Calculations on the (110) surface of Zr3RhN (Cmcm) (6.2 Å film) with MGGAC yield a density of states within about 0.2 eV of the Fermi energy of 0.439 states/eV per atom.
With PET-OMat-S (machine-learned potential), we obtain for a (0001) slab of intermetallic VRh₃ (P6₃/mmc, hexagonal) (8.5 Å thick film) a surface formation energy of 2.11 J/m^2.
With HSE06 hybrid DFT, we obtain for In substituting for Al (site 7 of 8) in Al8PAs3Sb4 (Pm) (1 in 16) a ΔE_sub of 0.49 eV.
With SCAN+rVV10, we obtain for the (100) surface of NaMn3O6 (C2/m) (9.4 Å film) a maximum local spin moment of 3.604 μB.
With DFT (PBEsol), we obtain for a (100) slab of francium rubidium bromide Fr₄RbBr₅ (Immm, orthorhombic) (7.7 Å thick film) an ionization potential (IP) of 5.17 eV.
With r2SCAN meta-GGA, we obtain for a (001) slab of tantalum cobalt boride TaCo₂B₄ (Immm, orthorhombic) (18.5 Å thick film) a density of states within about 0.2 eV of the Fermi energy of 0.380 states/eV per atom.
With HSE06 hybrid DFT, we obtain for a neutral Lu vacancy (site 4 of 4) in Ca3Lu4O9 (R3) (32-atom cell, from the pure elements) (remark: doubtful: it includes the strain energy of another functional's geometry) a ΔEf of 14.56 eV.
Calculations on Ga_Si (next to 3 Ge and 1 Si) in ordered Ge₀.₇₅Si₀.₂₅ (C2, monoclinic) (1 out of 6) with r2SCAN meta-GGA yield a ΔE_sub of 0.41 eV.
With DFT (PBEsol), we obtain for ordered Sr₀.₅Ca₂.₅Sn₅ (Amm2, orthorhombic) a density of states within about 0.4 eV of the Fermi energy of 0.399 states/eV per atom, a Hill shear modulus of 20.39 GPa, a VRH-averaged elastic modulus E of 52.20 GPa, a frequency of the highest optical mode at Γ in the computed cell of 186.4 cm⁻¹, a ΔE_mix vs. Cmcm Sr₃Sn₅ and Cmcm Ca₃Sn₅ of 10.38 meV atom⁻¹ and a ν_VRH of 0.280.
Calculations on the vanadium silicide V₇Si (I4/mmm, tetragonal) with MACE-MPA-0 (machine-learned potential) (remark: without LO-TO splitting) yield a highest Γ-point phonon frequency of 295 cm⁻¹.
With r2SCAN meta-GGA, we obtain for a (100) slab of tantalum niobium carbide TaNb₂C₃ (P4/nmm, tetragonal) (9.4 Å thick film) a vacuum work function of 3.78 eV.
Calculations on a (100) slab of yttrium nickel antimonide YNi₂Sb₂ (~9 Å thick, indexed on the ordered crystal's axes, outermost Ni replaced by Cu) with HSEsol yield a calculated Eg of 0.00 eV.
Calculations on a (110) slab of intermetallic ScIrGa₂ (Cmcm, orthorhombic) (7.7 Å thick film) with rev-vdW-DF2 yield a vacuum work function of 3.75 eV.
With DFT (PBEsol), we obtain for Zr_Mg⁰ in intermetallic MgZr₂Sn (I4/mmm, tetragonal) (vs. pure elements, 36 atoms/cell) a ΔEf of -0.21 eV.
With HSE06 hybrid DFT, we obtain for ordered SrTe₀.₅Se₂.₅ (Cmm2, orthorhombic) an E_onset (α = 10 μm⁻¹) of 2.623 eV, a 589 nm reflectivity of 29.10 %, a n at 589 nm of 3.342, an optical extinction coefficient at a wavelength of 589 nm of 0.056, a n at 193 nm of 1.903 and an optical extinction coefficient at a wavelength of 193 nm of 1.744.
With HSE06 hybrid DFT, we obtain for Al3As2Sb (Pmn21) a cell length a of 4.133 angstrom, a unit-cell edge length b of 12.44 angstrom, a cell length c of 5.819 angstrom, a D_calc of 3.915 g cm⁻³, an avg. NN distance rNN of 2.491 angstrom and a smallest interatomic separation of 2.460 angstrom.